Calculated properties

[PBE] rhombohedral Si3Sn (R3m, No. 160), (11-20) facet, H-capped slab of thickness 6.1 Å: E_surf with the bulk solid and H2 molecules as reference states = 0.112 J m-2
[PBE] Si (silicon), (111) facet, H-capped slab of thickness 9.5 Å: E_surf with the bulk solid and H2 molecules as reference states = 0.091 J m-2
[PBE] hexagonal Sn (tin) (P63/mmc, No. 194), (0001) facet, H-capped slab of thickness 7.7 Å: E_surf with the bulk solid and H2 molecules as reference states = 0.368 J m-2
[optB88-vdW] Ge (germanium), (001) facet, H-capped slab of thickness 5.7 Å (remark: doubtful: it includes the strain energy of another functional's geometry): E_surf with the bulk solid and H2 molecules as reference states = 0.585 J m-2